Calculated properties

[PBEsol] (110)-oriented NaCuC₂ surface [P4/mmm], film thickness 13.1 Å: CBM depth below vacuum = 4.12 eV
[HSEsol+SOC] (010)-oriented Ba₂CaIn₂Sb₄ surface [C2/m], film thickness 5.1 Å (remark: doubtful: this k-mesh is coarse for a metal): CBM depth below vacuum = 3.34 eV
[r²SCAN+D3(BJ)-ATM] (100)-oriented SrLaGaO₄ surface [I4mm], film thickness 7.7 Å: CBM depth below vacuum = 1.68 eV
[r²SCAN] (100)-oriented MgHg₂Se₃ surface [Imm2], film thickness 10.8 Å: CBM depth below vacuum = 4.54 eV
[HSE06] (11-20)-oriented AcGaF₆ surface [R-3m], film thickness 3.6 Å: CBM depth below vacuum = 2.43 eV
[HLE16] SnTeS₄, Te_S× (next to 1 Sn and 2 Te) in a sheet, 36-atom supercell (remark: doubtful): CBM depth below vacuum = 6.35 eV
[rev-vdW-DF2] (001)-oriented YScN₂ surface [I4₁/amd], film thickness 9.3 Å: CBM depth below vacuum = 3.34 eV
[PBEsol] (100)-oriented Na₃TaS₄ surface [I-42m], film thickness 9.2 Å: CBM depth below vacuum = 3.92 eV
[HISS] (101)-oriented Y₂Ti₂O₅S₂ surface [I4/mmm], film thickness 7.4 Å: CBM depth below vacuum = 3.02 eV
[r²SCAN] Cs₂NaTiCl₆, (110) slab, thickness of about 11 Å, with substitution of the outermost Cl by I: CBM depth below vacuum = 4.58 eV
[SOGGA] ordered W₀.₇₅Mo₀.₂₅STe [Cm], atomically thin sheet, 1L: CBM depth below vacuum = 3.71 eV
[vdW-DF] ZrSSe [P2/m], atomically thin sheet, number of layers: 2: CBM depth below vacuum = 5.32 eV
[PBEsol] (11-20)-oriented ordered Ga₀.₅Al₀.₅P surface [R-3m], film thickness 5.8 Å: CBM depth below vacuum = 4.85 eV
[HSE06] (001)-oriented BaTeSe₂ surface [C2/c], film thickness 14.4 Å: CBM depth below vacuum = 4.13 eV
[r²SCAN+D3(BJ)] Bi2STeI2 [Pm], sheet, 1 layer (remark: doubtful): CBM depth below vacuum = 4.59 eV
[HISS] MgCd4Se5, (010) film, about 9 Å thick ({110} on the underlying cubic axes), with Te for the outermost Se: CBM depth below vacuum = 3.55 eV